formula & case & functional & remark & ²⁷Al isotropic hyperfine coupling constant [MHz] & axial part b of the aluminum-27 hyperfine interaction (A∥ = A_iso + 2b) [MHz] \\
\hline
α-aluminum(III) oxide & fluorine-on-oxygen substitution paired with a germanium-on-aluminum substitution (F_O–Ge_Al), charge +1, spin 1/2, about C1 symmetry, nucleus: Al with 6 O at 1.86 to 1.97 Å, 3.55 Å from the atom with the most spin & DD-PBE0 on HSE06 geometries & this charge is never the stable one; the isotropic part lacks core polarization & 7.35 & 0.89 \\
2H-aluminium nitride & magnesium-on-aluminum substitution paired with a titanium-on-aluminum substitution (Mg_Al–Ti_Al), charge +1, spin 1/2, about Cs symmetry, nucleus: Al with 4 N at 1.87 to 1.91 Å, 1.91 Å from the atom with the most spin, mean of 2 alike & DD-PBE0 on HSE06 geometries & the isotropic part lacks core polarization & -25.9 & 0.99 \\